vanadium disilicide (VSi2) (space group No. 180), free-standing [2-1-10] NW (diameter 0.97 nm), 27-atom V9Si18 repeat unit / r²SCAN (remark: partly reconstructed from the ideal cut; magnetic here, unlike the bulk, perhaps spuriously) / mean relative bond-length change Δd/d0 on relaxing the ideal bulk-truncated structure 1.5 % / max. NW cross-sectional width (nucleus to nucleus) 9.2 Å
Al3 Pd2 (space group No. 164), free-standing [2-1-10] NW (diameter 1.2 nm), 30-atom Al18Pd12 repeat unit / r²SCAN / mean relative bond-length change Δd/d0 on relaxing the ideal bulk-truncated structure -0.9 % / max. NW cross-sectional width (nucleus to nucleus) 11.4 Å